Calculated properties

transition-state theory on optB88-vdW//r²SCAN+rVV10 run on amorphous HfO2 surface with an OH density of 6.7 nm⁻², reaction O-H* + HfCp2Cl2 → O-Hf(C5H5)2Cl* + HCl (HfCp2Cl2 = dichlorobis(cyclopentadienyl)hafnium) at a full inhibitor layer of butanethiol (bound by BuSH + OH* → C4H9S* + H2O; 3.3 per nm²), less one molecule per cell,, A = 1.19 nm², P = 10 Pa (remark: not checked against measurements; from a constrained structure, not a true saddle; one patch of a glass that a learned potential made; with estimated vibrations) finished: log10 of the rate constant of the reaction from the adsorbed state in s⁻¹ (250 °C) = 12.8, log10 of the reaction probability per collision (250 °C) = 0.0
transition-state theory on optB88-vdW//r²SCAN+rVV10 run on Ru (0001), bare, reaction C5H7O2* + H2 → Hacac + H* at a full inhibitor layer of acetylacetone (enol) (bound by Hacac → C5H7O2* + ½ H2; 2.5 per nm²), A = 1.57 nm², P = 10 Pa (remark: r2SCAN+rVV10 missed its lab check on layers' densities and losses; the adsorbed molecule has a nearly broken bond; with estimated vibrations) finished: log10 of the rate constant of the reaction from the adsorbed state in s⁻¹ (250 °C) = 9.4
transition-state theory on optB88-vdW//r²SCAN+rVV10 run on amorphous TiO2 surface with an OH density of 4.1 nm⁻², reaction [C5H7O2]* + HfCl4 → Cl* + [C5H7O2]HfCl3* at a full inhibitor layer of acetylacetone (enol) (bound by Hacac + OH* → C5H7O2* + H2O; 2.0 per nm²), A = 1.46 nm², P = 10 Pa (remark: not checked against measurements; a higher saddle may lie on the way; one patch of a glass that a learned potential made; with estimated vibrations) finished: log10 of the rate constant of the reaction from the adsorbed state in s⁻¹ (250 °C) = 1.0
transition-state theory on optB88-vdW//r²SCAN+rVV10 run on Cu (111), bare, reaction [C6H8]H* + RuO4 → [C6H8]ORuO2(OH)* at a full inhibitor layer of 1-hexyne (bound by BuCCH → C6H9* + ½ H2; 6.1 per nm²), A = 1.48 nm², P = 10 Pa (remark: not checked against measurements; an unconfirmed saddle; each molecule is taken to wait as the bound ion; the adsorbed precursor is ionized, so this holds only at about one per cell; with estimated vibrations) finished: log10 of the rate constant of the reaction from the adsorbed state in s⁻¹ (250 °C) = 0.2
transition-state theory on ωB97M-V//r²SCAN+rVV10 run on a-Si3N4 with 4.3 NH2/nm² and 4.3 NH/nm², reaction Mo(CO)6 → MoC6O6(NH2)* (in which the surface's Si-N bond parts, with what it took from the surface in brackets), A = 1.16 nm², P = 10 Pa (remark: r2SCAN+rVV10 missed its lab check on sticking probabilities; its edge-sharing tetrahedra may be unusually reactive; one patch of a glass that a learned potential made; the slab has a lower form; with estimated vibrations) finished: log10 of the rate constant of the reaction from the adsorbed state in s⁻¹ (250 °C) = -4.3
transition-state theory on HSE06-D3(BJ)//r²SCAN+rVV10 run on amorphous Al2O3 surface with an OH density of 7.2 nm⁻², reaction O-H* + Mo(PhEt)2 → O-Mo(PhEt)(PhEt·H)* (Mo(PhEt)2 = bis(ethylbenzene)molybdenum) at a full inhibitor layer of acetylacetone (enol) (bound by Hacac + OH* → C5H7O2* + H2O; 3.6 per nm²), A = 1.11 nm², P = 10 Pa (remark: not checked against measurements; a higher saddle may lie on the way; crowded by its periodic images; one patch of a glass that a learned potential made; the slab has a lower form; with estimated vibrations) finished: log10 of the rate constant of the reaction from the adsorbed state in s⁻¹ (250 °C) = -36.6
transition-state theory on optB88-vdW//r²SCAN+rVV10 run on amorphous Ta2O5 surface with an OH density of 4.7 nm⁻², reaction O-H* + MoO2Br2 → O-MoOBr2(OH)*, A = 1.27 nm², P = 10 Pa (remark: r2SCAN+rVV10 missed its lab check on sticking probabilities; a higher saddle may lie on the way; includes a surface proton's move; one patch of a glass that a learned potential made; other bonds change too; the slab has a lower form; with estimated vibrations) finished: log10 of the rate constant of the reaction from the adsorbed state in s⁻¹ (250 °C) = 11.6
transition-state theory on rev-vdW-DF2//r²SCAN+rVV10 run on Cu2O(100) with a bridging OH density of 5.6 nm⁻², as a model of the native oxide on Cu, reaction O-H* + HfCp(OMe)3 → O-Hf(OMe)3* + CpH (HfCp(OMe)3 = (cyclopentadienyl)trimethoxohafnium), A = 1.43 nm², P = 10 Pa (remark: this method missed its lab check on sticking probabilities; with estimated vibrations) finished: log10 of the rate constant of the reaction from the adsorbed state in s⁻¹ (250 °C) = 6.7
transition-state theory on optB88-vdW//r²SCAN+rVV10 run on a-Si2N2O surface with 1.7 NH2 nm⁻², 3.4 OH nm⁻² and 3.4 NH nm⁻², reaction N-H* + SiCl4 → N-SiCl3* + HCl, A = 1.18 nm², P = 10 Pa (remark: r2SCAN+rVV10 missed its lab check on sticking probabilities; its edge-sharing tetrahedra may be unusually reactive; one patch of a glass that a learned potential made; the slab has a lower form) finished: log10 of the rate constant of the reaction from the adsorbed state in s⁻¹ (250 °C) = 5.8
transition-state theory on rev-vdW-DF2//r²SCAN+rVV10 run on amorphous SiO2 surface with an OH density of 4.1 nm⁻², reaction O-[C3H9Si]* + HfI4 → O-HfI3* + [C3H9Si]I at a full inhibitor layer of (dimethylamino)trimethylsilane (bound by SiMe3(NMe2) + H* → SiC3H9* + C2H7N; 2.8 per nm²), less one molecule per cell,, A = 1.45 nm², P = 10 Pa (remark: not checked against measurements; an unconfirmed saddle; one patch of a glass that a learned potential made; the slab has a lower form; with estimated vibrations) finished: log10 of the rate constant of the reaction from the adsorbed state in s⁻¹ (250 °C) = -8.5
transition-state theory on HSE06-D3(BJ)//r²SCAN+rVV10 run on (0001) surface of wurtzite CoO bearing 5.7 bridging OH groups per square nanometre, representing cobalt native oxide, reaction [C5H7O2]* + Ru(tmm)(CO)3 → [C5H7O2]Ru(tmm)(CO)2* + CO (Ru(tmm)(CO)3 = tricarbonyl(trimethylenemethane)ruthenium) at a full inhibitor layer of acetylacetone (enol) (bound by Hacac + OH* → C5H7O2* + H2O; 2.8 per nm²), less one molecule per cell,, A = 1.40 nm², P = 10 Pa (remark: not checked against measurements; a higher saddle may lie on the way; with estimated vibrations) finished: log10 of the rate constant of the reaction from the adsorbed state in s⁻¹ (250 °C) = -12.9
transition-state theory on optB88-vdW//r²SCAN+rVV10 run on amorphous MoO3 slab with a surface OH density of 4.1 per nm², modeling the native oxide on molybdenum, reaction SiMe2(NMe2)2 → SiMe2(NMe2)* + NMe2* (SiMe2(NMe2)2 = bis(dimethylamino)dimethylsilane), A = 1.46 nm², P = 10 Pa (remark: r2SCAN+rVV10 missed its lab check on sticking probabilities; a structure isn't fully relaxed; an electron probably moves on adsorption; one patch of a glass that a learned potential made; the adsorbed molecule is an ion; with estimated vibrations) finished: log10 of the rate constant of the reaction from the adsorbed state in s⁻¹ (250 °C) = 0.1